DFT results

Si4C3Ge [Pmm2], N incorporated on the C sublattice (N_C) (site 2 of 2), 1/12 substitution; r2SCAN; density of states N(E) averaged over approximately EF ± 0.4 eV 0.084 states/eV per atom
Ta5B2Ge [I4/mcm]; MN12-L; density of states N(E) averaged over approximately EF ± 0.4 eV 0.311 states/eV per atom
CuCo4 [I4/mmm]; OFR2; density of states N(E) averaged over approximately EF ± 0.4 eV 0.993 states/eV per atom; spin polarisation near the Fermi level -67.96 %; largest atomic spin magnetic moment 1.727 μB
Si7C5Ge2 [Imm2]; PBEsol; density of states N(E) averaged over approximately EF ± 0.4 eV 0.115 states/eV per atom
AlNi4Y2Si3 [C222], Bi incorporated on the Si sublattice (Bi_Si) (4-fold site), 1/9 substitution; HISS; density of states N(E) averaged over approximately EF ± 0.4 eV 0.373 states/eV per atom
Tl5Te3 [I4/mcm], S incorporated on the Te sublattice (S_Te) (10-fold site), 1/12 substitution; LDA; density of states N(E) averaged over approximately EF ± 0.4 eV 0.341 states/eV per atom
Fe2YGeP [I4mm]; WC; density of states N(E) averaged over approximately EF ± 0.4 eV 0.670 states/eV per atom
PdAuIn4 [P4/mmm], neutral Pd-on-Au antisite, 24-atom cell; r2SCAN; density of states N(E) averaged over approximately EF ± 0.4 eV 0.362 states/eV per atom
CuZn7Zr8 [Fd-3m], large pair separation; r2SCAN-L; density of states N(E) averaged over approximately EF ± 0.4 eV 0.681 states/eV per atom
Ag2V3SbS6 [P-62m], neutral Sb-on-Ag antisite (Sb_Ag), 36-site supercell; LDA; density of states N(E) averaged over approximately EF ± 0.4 eV 0.407 states/eV per atom
CuLiBaAs2 [P4/nmm]; HSE06; density of states N(E) averaged over approximately EF ± 0.4 eV 0.304 states/eV per atom
InCu4Pd [F-43m]; rev-vdW-DF2; density of states N(E) averaged over approximately EF ± 0.4 eV 0.360 states/eV per atom
Mo2W3Si10 [I4/mmm]; r2SCAN+SOC; density of states N(E) averaged over approximately EF ± 0.4 eV 0.100 states/eV per atom
Lu5Si3O [Fmmm], neutral Lu vacancy (V_Lu) (17-fold site), 36-site supercell; OFR2; density of states N(E) averaged over approximately EF ± 0.4 eV 0.447 states/eV per atom
Sn2Ag [I4/mmm]; r2SCAN; density of states N(E) averaged over approximately EF ± 0.4 eV 0.373 states/eV per atom
Zr2NbCN2 [P-3m1], Si substituting for C, 25% Si; HSE06; density of states N(E) averaged over approximately EF ± 0.4 eV 0.264 states/eV per atom